Computed values

* Li₄AsF in #166: PET-MAD-S 1.6 (machine-learned potential) lowest zone-center optical phonon frequency (negative if imaginary) -219.6 cm^-1
* In₂GaP₃ in #156: GGA-PBEsol lowest zone-center optical phonon frequency (negative if imaginary) 48.71 cm^-1
* CrNbO₄ in #63: PET-OMat-S+D3(BJ) (machine-learned potential) (remark: not the ground state) lowest zone-center optical phonon frequency (negative if imaginary) 133.0 cm^-1
* Mg₄ZrSiO₈ in #12: SevenNet-l3i5 (machine-learned potential) lowest zone-center optical phonon frequency (negative if imaginary) 108.9 cm^-1
* Ag₃AuCl₄ in #215: PET-OMat-S (machine-learned potential) lowest zone-center optical phonon frequency (negative if imaginary) -35.29 cm^-1
* LiNi₃Cu₃Sn in #38: SevenNet-0 (machine-learned potential) lowest zone-center optical phonon frequency (negative if imaginary) 73.66 cm^-1
* L10 NiFe in #123: LDA lowest zone-center optical phonon frequency (negative if imaginary) 213.9 cm^-1
* ScAlN₂ in #166: GGA-PBEsol lowest zone-center optical phonon frequency (negative if imaginary) 217.1 cm^-1, average high-frequency dielectric constant 8.111